At the r2SCAN level, CrGe₂ in I4/mmm, #139 (non-spin-polarized) shows an E_f of 0.2 eV per atom.

According to r2SCAN, Th₃Ge₂ in P4/mbm, #127 has an E_f of -0.8 eV per atom.

According to r2SCAN, LaYN₂ in P4/mmm, #123 has an E_f of -1.6 eV per atom.

At the r2SCAN level, lead aluminate in Ama2, #40 shows an E_f of -2.7 eV per atom.

When ZrO2 (P21/c) is measured, the formation enthalpy is -1094.3 kJ/mol (monoclinic, 298 K). At the r2SCAN level, monoclinic zirconia shows an E_f of -3.7 eV per atom.

According to r²SCAN+D4, Bi2SeS2 in Pnma has an E_f of -0.4 eV per atom.

At the r²SCAN+rVV10 level, Ca₂AsI in R3̄m, #166 shows an E_f of -1.7 eV per atom.

According to r2SCAN, Mo9Ni7P6 in P-1 has an E_f of -0.5 eV per atom.

According to r2SCAN, HfTaC₂ in R3̄m, #166 has an E_f of -0.9 eV per atom.